DFT results

crystal	space group	case	theory	remark	result
ZrSi2	Cmcm	H trapped at a vacancy of Zr, H next to 1 Si and 1 Zr, including the vacancy's formation, H taken from H2 gas, removed Zr referred to the pure element	PBEsol on rescaled r2SCAN geometries	not checked against measurements	solution energy without ZPE correction 4.12 eV
gaseous SnCl2(NH2)⁺	-	singlet, cation of: amidodichlorotin	ωB97X-D3(BJ)	-	Hirshfeld charge on Sn 0.90 e; Hirshfeld partial charge on each chlorine atom 0.01 e; amido ligand charge (Hirshfeld) 0.07 e